Calculated properties

Within DFT (PBEsol), TiGe3N4O2 [P1] is found to have a mean electronic relative permittivity of 4.548 and a long-wavelength refractive index (mean over directions) of 2.132.

MgZn2In2O6 (magnesium zinc indium oxide) [R3m] (ε_biax = +2% in the (11-20) plane) was studied in DFT (PBEsol) (remark: doubtful), where its mean electronic relative permittivity equals 4.748 and its long-wavelength refractive index (mean over directions) equals 2.179.